First-principles data

crystal  symmetry  system  functional  remark  computed energy gap [eV]
Ag4Ge2TeS5  Cm  -  r²SCAN  -  0.9
Ga2Si2S3O3  P1, No. 1  with the lattice vectors of Al2Si2S3O3  HLE16  -  2.5
Ti4AsInN2  P-6m2, No. 187  -  HSEsol  -  0.0
IrCu  P4/nmm, No. 129  -  MN12-SX  -  0.0
TiOs2Si  Fm-3m, No. 225  -  HLE17  doubtful: so small a gap may close between the k-points  0.0
RbAuH2I4  I222, No. 23  with the lattice vectors of RbAgH2I4  HISS  -  3.6
Mg4Zn2S4TeSe  Cm, No. 8  -  HSE  -  3.5
InMoO4F  C2/m, No. 12  at 3 GPa  vdW-DF3-opt2  -  3.5